(110) monoclinic Ag-In compound Ag8In3 surface (space group C2/m), film thickness 3.7 Å; BEEF-vdW (remark: doubtful: it includes the strain energy of another functional's geometry); γ_surf: 0.69 J m-2